DFT (PBEsol) predicts that Nb-for-Hf substitution in amorphous HfO<sub>2</sub> and amorphous SiO<sub>2</sub> sandwiched between TiN(001) electrodes with 1.7 extra O per nm² (z = 2.6 Å from the electrode's outer plane, interface 1 (with amorphous HfO<sub>2</sub>), 1 N + 6 O coordination, 8.6×10¹³ cm⁻²) (remark: one site in one model; only its sign was checked against measurements) has a shift of the electron barrier (positive if the effective work function rises) of -0.02 eV. r2SCAN meta-GGA gives C on O's site in a stack of amorphous ZrO2 between TiN(001) electrodes with 5.2 more O per nm² (1.0 Å from the electrode's outer plane at interface 1, at a site bonded to 1 Ti + 2 Zr, 8.6×10¹³ per cm²) (remark: one site in one model; the defect moves or rebonds away from this site; includes another atom's leaving its site; includes a wider rearrangement of the stack; another form of the defect shifts it differently; only its sign was checked against measurements) a shift of the electron barrier (positive if the effective work function rises) of -0.18 eV. HSE06 hybrid DFT predicts that H_i in an m-HfO<sub>2</sub>(010) stack between TiN(001) electrodes with 7.5 O/nm² in excess (N = 9.4×10¹³ cm⁻², inside the electrode at 3.9 Å from interface 2) (remark: one site in one model; only metastable here; only its sign was checked against measurements) has a shift of the electron barrier (positive if the effective work function rises) of -0.05 eV. LAK predicts that the O vacancy in Mo(110)/m-HfO<sub>2</sub>(010)/Mo(110) (N = 9.4×10¹³ cm⁻², m-HfO<sub>2</sub> site coordinated to 4 Hf, 4.1 Å from the electrode's outermost plane at interface 2) (remark: one site in one model; only metastable here; only its sign was checked against measurements) has a shift of the electron barrier (positive if the effective work function rises) of 0.04 eV. HSE06 hybrid DFT predicts that an O vacancy in a stack of monoclinic HfO2(001) between Ti3AlC(001) electrodes (4.1 Å from the electrode's outer plane at interface 1, in the monoclinic HfO2, at a site bonded to 4 Hf, 7.5×10¹³ per cm²) (remark: one site in one model; includes a false magnetism of the electrode; only its sign was checked against measurements) has a shift of the electron barrier (positive if the effective work function rises) of 0.01 eV.